Computed values

DFT-r2SCAN predicts that an In atom (bonded to 6 O; 2.84 Å from the defect) at interstitial H (charge +1; as a hydroxyl; nearest metals Ga at 2.7 Å, In at 2.8 Å, In at 2.8 Å, In at 2.8 Å and Zn at 2.9 Å) in In-Ga-Zn oxide (amorphous, 3:1:2 metal atomic ratio) (remark: such values missed their lab check, which had only other elements; a learned potential made the glass; includes a lasting rearrangement of the glass) has a C_Q(¹¹⁵In) of 163 MHz and an asymmetry parameter of the nuclear quadrupole interaction of 0.86.
RPBE predicts that N at the Rh Σ3 (112)[1-10] symmetric tilt GB (fcc) (one solute per 0.71 nm² of boundary area) (remark: only its sign in r2SCAN was checked against measurements) has a change in ideal work of separation per segregant atom, Rice-Wang thermodynamic model, segregant at its most favourable site on either fracture surface (negative if embrittling) of -1.70 eV.
r2SCAN with a full core hole gives the mean spectrum of 8 random O atoms in amorphous In-Ga-Zn oxide (In:Ga:Zn = 5:1:6) (defect-free, quenched sample 3, 1 eV broadening, energy scale calibrated to ZnO's measured peak) (remark: not checked against measurements; a learned potential made the glass) a cross-section at the top of the only O K-edge NEXAFS peak of 0.91 Mb.
DFT-PBEsol predicts that NiRhP [P-62m] (r2SCAN structure) has a ballistic conductance per unit area across the (0001) plane of 0.422 ×10¹⁵ S/m², a ballistic conductance per unit area across the (10-10) plane of 0.424 ×10¹⁵ S/m², a ballistic conductance per unit area across the (11-20) plane of 0.427 ×10¹⁵ S/m² and a ballistic conductance per unit area across the (10-11) plane of 0.424 ×10¹⁵ S/m².
rev-vdW-DF2 gives NH2NH on (CH3)3CN/Mo(110) at a precoverage of 1.7 (CH3)3CN/nm² (slab cell with a surface area of 1.75 nm²) (remark: this method missed its lab check on clean surfaces; the clean surface's cell may differ in width) a shift in adsorption energy vs. the clean surface (positive if weaker) of 0.05 eV.
transition-state theory on PBE0-D3(BJ) gives the gas-phase reaction Si(NEtMe)4 → Si(NHMe)(NEtMe)3 + C2H4 (remark: not checked against measurements) a log10 k∞ (s⁻¹) at 200 °C of -18.6, a log10 k∞ (s⁻¹) at 300 °C of -13.0 and a log10 k∞ (s⁻¹) at 400 °C of -9.1.
B2GP-PLYP-D3(BJ)//ωB97X-D3(BJ) predicts that the gas-phase dissociative electron attachment e⁻ + toluene → Ph + CH3⁻ (remark: not checked against measurements) has a 0 K thermochemical threshold energy of 4.40 eV.
ωB97M-V/SMD//B3LYP-D4 gives the B–F bond-breaking reaction between [B(OH)F2-F]⁻ and OH⁻ in aqueous medium (3 additional explicit water molecules, 1 M etchant, direct pathway without an adduct, not the lowest path found) (remark: this method missed its lab check; continuum solvation is poor at so high a charge) an activation free energy at 25 °C (largest rise from the reactants or any earlier minimum) of 132.2 kJ mol⁻¹.
PBEsol on r2SCAN+rVV10 geometries predicts that a Pca2_1 HfO2 (001) slab in vacuum (6 cation layers) (polar axis c, each side gains 2 NH3 for every 26 Å² cell, face names follow the film's polarization when cut) (remark: not checked against measurements) has an energy of the parent bulk crystal relative to the bulk monoclinic (P21/c) phase of 60.0 meV per cation.
LAK + Landauer transport predicts that O_i at the (131) twin boundary in TiSi2 (C54) (1.37 solute atoms per nm², with a the shortest axis and c the longest) (remark: the same calculation in r2SCAN missed its lab check on pure metals' clean boundaries; may not be converged) has a segregation-induced change in GB specific resistance of -0.14 fΩ m², a RA product of 1.77 fΩ m², a mean reflection coefficient for electrons of 52.6 % and a ballistic Landauer conductance per unit area of 0.2977 ×10¹⁵ S/m².
DFT-r2SCAN predicts that an extra Mg atom in hydrogenated amorphous silicon, with 10% H (charge +2, Fermi level at mid-gap, mean over cells' lowest sites) (remark: not checked against measurements; a learned potential made the glass; the glass settled further in some cells) has an incorporation energy with respect to bulk Mg of 0.38 eV and a solution energy relative to a free Mg atom of -1.33 eV.
RPBE//rev-vdW-DF2 predicts that the niobium trialuminide(110) surface [I4/mmm] (outer planes as cut: AlNb/Al2/AlNb/Al2 at depths of 0.0/1.4/2.7/4.1 Å, axes: 3.8 × 3.8 × 8.6 Å) (remark: not checked against measurements) has an E_vac − E_F of 4.02 eV.
PBE0-D3(BJ) predicts that gaseous CH3OH has a dipole moment (magnitude) of 1.62 D, an E(HOMO) of -7.97 eV, a calculated energy gap between the HOMO and LUMO of 7.77 eV, a vibrational energy at 0 K of 135.2 kJ mol⁻¹ and a molar entropy in the standard state at 298 K of 238 J/(mol K).
DFT-HSE06 predicts that the Te–vacancy pair in diamond cubic silicon (charge -1, spin 1/2, about Cs symmetry, nucleus: Si with 4 Si at 2.36 to 2.41 Å, 2.41 Å from the atom with the most spin, mean of 2 alike) (remark: the isotropic part lacks core polarization) has a weakest principal silicon-29 hyperfine coupling of -35.3 MHz, a ²⁹Si A-tensor principal component of second-largest magnitude of -37.2 MHz and a largest-magnitude principal value of the ²⁹Si hyperfine tensor of -53.2 MHz.
transition-state theory on r2SCAN+rVV10 gives the reaction C5H9O2* + H2O → tBuCOOH + OH* at a full inhibitor layer of pivalic acid (bound by tBuCOOH + OH* → C5H9O2* + H2O; 2.8 per nm²) on amorphous SiO2 surface with an OH density of 4.1 nm⁻² (10 Pa gas pressure, 1.45 nm² cell) (remark: this method missed its lab check on layers' densities and losses; a higher saddle may lie on the way; one patch of a glass that a learned potential made; the slab has a lower form) an Arrhenius E_a of the reaction from the adsorbed state at 250 °C of 0.70 eV, a log10 of the attempt frequency for reaction from the adsorbed state in s⁻¹ at 250 °C of 10.5, a log10 of the rate constant from the adsorbed state in s⁻¹ at 250 °C of 3.7, a log10 of the rate constant of the reverse reaction in s⁻¹ at 250 °C of 5.1 and a log10 of the reactive uptake coefficient at 250 °C of -7.0.
DFT-PBEsol gives vacancy-mediated Nb diffusion on the Ru sublattice in hexagonal close-packed ruthenium (path: the lowest for long-range travel) a migration energy barrier of 2.51 eV.
transition-state theory on optB88-vdW//r2SCAN+rVV10 predicts that the reaction O-H* + WCl5 → O-WCl4* + HCl on Cu2O(100) with a bridging OH density of 5.6 nm⁻², as a model of the native oxide on Cu (10 Pa gas pressure, 1.43 nm² cell) (remark: r2SCAN+rVV10 missed its lab check on sticking probabilities; a lower, reacted state exists; an electron probably moves on adsorption; includes a rearrangement of the surface; with estimated vibrations) has a log10 of the net rate per site in s⁻¹ at 150 °C, for this reaction in the absence of competing ones of 4.1, a log10 of the net rate per site in s⁻¹ at 250 °C, for this reaction in the absence of competing ones of 4.1, a log10 of the net rate per site in s⁻¹ at 350 °C, for this reaction in the absence of competing ones of 4.0 and a log10 of the net rate per site in s⁻¹ at 450 °C, for this reaction in the absence of competing ones of 4.0.
DFT-HSE06 gives Mg-Ta co-doped wurtzite AlN with 33.3% Mg and 16.7% Ta on the cation sites (zero pressure, one Al24Mg16Ta8N48 SQS, single-domain state) (remark: not checked against measurements) a C11 of 282 GPa, a C12 of 129 GPa, a C13 of 110 GPa, a C33 of 140 GPa and a C44 of 96 GPa.
r2SCAN+rVV10 gives the ligand transfer F* + AlCl(CH3)2 → Cl* + AlF(CH3)2, which hands Cl to a top Al atom (originally bonded to 3 O and 3 F) on surface-fluorinated α-Al2O3(0001), 15.3 F nm⁻² (1.37 nm² slab cell) (remark: not checked against measurements; a surface atom is also pulled from its site; the product has a lower form) a net reaction energy including product desorption, relative to the separated reactants of 2.65 eV and an E_des of the gaseous product of 1.93 eV.
B2GP-PLYP-D3(BJ)//ωB97X-D3(BJ) gives the gas-phase dissociation Mo(tBu)Cl5 → MoCl5 + tBu (remark: not checked against measurements; the neutral has a lower form) a ΔE_diss(0 K) of 0.50 eV.
DFT-PBEsol predicts that ZrO2 (monoclinic, P21/c) (lattice-matched to the polar phase's (011) plane under -2% biaxial strain, in its own preferred orientation by energy) (remark: not checked against measurements) has a mean static relative permittivity at constant strain of 22.6, a static permittivity normal to the film (at fixed strain, with its long axis at about 45° to the film's normal, its twofold axis in the film's plane and the normal within its acute angle) of 20.6, an ε_∞ (mean) of 5.29, a lowest eigenvalue of the clamped static dielectric tensor of 17.7, a second-largest principal static permittivity at constant strain of 23.1 and a greatest principal value of the static relative permittivity tensor at zero strain change of 26.9.
r2SCAN+rVV10 on rescaled rev-vdW-DF2 geometries predicts that one iodine atom incorporated on the tantalum sublattice of Al3Ta at 4.0 Å below the aluminum-terminated (110) face (iodine relaxes away from the ideal site) (remark: the same calculation in rev-vdW-DF2 missed its lab check on pure metals; a host atom moved far off its site) has a substitution energy ΔE_sub (I source: HI gas minus 0.5 H2, Ta sink: solid Ta) of 5.08 eV.
DFT-HSE06 gives a C substitutional on Si next to a H interstitial defect in β-silicon nitride (total spin moment of 1 μB in the 0 charge state and 0 μB in the -1 charge state, with a metastable structure in the -1 charge state) (remark: one charge is never the lowest (negative U); it has rearranged away from the named sites; from an extrapolated curve; such barriers missed their lab check, and real ones can be far lower) a classical hole-capture energy barrier from the crossing of the configuration-coordinate curves, initial charge -1 of 1.05 eV.
RPBE on rescaled rev-vdW-DF2 geometries gives Ni/Si-terminated NiSi(111) with one Ni atom 0.3 Å below the surface replaced by B (lattice parameters b < a < c) (remark: the same calculation in rev-vdW-DF2 missed its lab check on pure metals) a substitution energy ΔE_sub (B source: BH3 gas minus 3/2 H2, Ni sink: bulk ferromagnetic Ni) of 1.20 eV and a seg. energy (ref. like site at depth 4.0 Å, negative favors this site) of -0.50 eV.